Simulation summary

C₁₆H₆Cl₂N₄ (P2₁/c) (at 3 GPa) was studied in r2SCAN+D3(BJ), where its lattice constant a equals 3.462 Å, its b equals 18.38 Å, its c lattice constant equals 8.853 Å, its D_calc equals 1.988 g/cm³, its average nearest-neighbor distance equals 1.250 Å and its minimum first-shell distance around C equals 1.079 Å.
zirconium(IV) molybdate (P3̄m1) (+2% [11̄00] uniaxial strain, lateral dimensions fixed) was studied in AK13 (remark: doubtful), where its hole eff. mass (directional harmonic avg.) equals 5.458 mₑ.
Zr2IrNi (Amm2) (on the lattice of Zr2CoNi) was studied in PBEsol, where its electronic DOS in a window of about ±0.2 eV centered on the Fermi energy equals 0.707 states/eV per atom and its average v_F equals 3.624 10⁵ m/s.
Within LDA, Hg1 Mg1 Se3 Te1 Zn2 (Cc) (remark: doubtful: it includes the strain energy of another functional's geometry) is found to have an E − E(Cm order, 67% unlike pairs) of -1.912 meV/atom.
Cd1 Hg1 S2 (R3m) (under biaxial strain of +1.5% in the (101̄0) plane, other dimensions fixed) was studied in HSE06, where its computed E_g^dir equals 0.997 eV, its ΔE vs. the undeformed cell equals 4.655 meV/atom and its mean biaxial stress (tension positive) equals 1.889 GPa.
Al3 Ga2 In1 P6 (R3) was studied in LDA, where its computed E_g^dir equals 1.601 eV.
Co1 Fe2 Ni3 Pt2 (Pmmm) was studied in revTPSS, where its net spin moment equals 1.3 μB/atom.
Within PBEsol+DMFT, Pd2 S2 Se1 Sn1 (C2/m) is found to have a largest local d moment surviving at long times in the paramagnet of 0.148 μB, a largest instantaneous d-shell magnetic moment of 0.915 μB and a ratio of the quasiparticle effective mass to the band mass of 1.084.
Within PBEsol, Cu2 In1 Rh1 (Pmm2) is found to have a θ_D^el of 322.8 K.
In the lab, ZnTiO3 (R-3) shows a band gap of 3.1 eV. Within TASK, LiNbO3-type zinc metatitanate (R3c) is found to have a computed E_g^dir of 3.701 eV.
elemental sulfur (C2/c) (sheared by +4.5% between the [010] and [001] axes) was studied in r2SCAN, where its computed E_g^dir equals 2.315 eV.
As1 Ti1 V1 (P6̄2m) was studied in MACE-MPA-0 (machine-learned potential), where its ΔH_f equals -0.7 eV atom⁻¹.
Within mBJ, dinickel orthosilicate (Fd3̄m) (at 20 GPa) is found to have a net spin moment of 0.6 μB/atom.
Hf2InC MAX phase (P63/mmc) was studied in LDA (remark: doubtful: it includes the strain energy of another functional's geometry), where its ΔH_f equals -0.8 eV atom⁻¹.
Within PBEsol, Mo4 V3 (I4/mmm) (ε_biax = -1.5% in the (110) plane) is found to have an electronic DOS in a window of about ±0.2 eV centered on the Fermi energy of 0.601 states/eV per atom, a ΔE vs. the undeformed cell of 7.530 meV/atom and a mean biaxial stress (tension positive) of -5.548 GPa.
Within PBEsol, Ba1 Cl6 V1 (R3̄) (moments aligned in the same direction) is found to have a largest local magnetic moment (spin contribution) of 1.032 μB.
Within PET-OMAD-S (machine-learned potential), Se3 Sn2 Sr1 (Immm) is found to have a lowest zone-centre optic mode frequency (negative when imaginary) of -28.20 cm^-1.
Ca1 Ge1 Pd1 (P2₁/c) (in the unit cell of CaPdSi) was studied in PBEsol, where its average nearest-neighbor distance equals 2.588 Å and its mean distance d_avg of the 4 nearest atoms from the Ge site equals 2.506 Å.
Within PET-OMat-S (machine-learned potential), AuAg2In2 (I4mm) is found to have a ΔH_f of -0.1 eV atom⁻¹.
In experiments on MgTiO3 (geikielite, R-3), the band gap is 3.7 eV. Within HSE06, MgTiO3 (Cmcm) is found to have a computed electronic band gap of 3.5 eV.
Within r2SCAN, Ni9 Pd1 Sn2 (P4/mmm) is found to have a net spin moment of 0.3 μB/atom.
Within vdW-DF-cx, NiSi (Pmmn) (+2.4% shear strain between [100] and [001]) is found to have an electronic DOS in a window of about ±0.2 eV centered on the Fermi energy of 0.278 states/eV per atom and an average v_F of 5.846 10⁵ m/s.
Within r2SCAN, Cd1 K1 Mg3 P3 (Pmm2) is found to have a conduction-band effective mass of 0.41 mₑ.
Within PBEsol, Cd1 S1 Zr3 (Cmcm) is found to have a compression modulus of 117 GPa.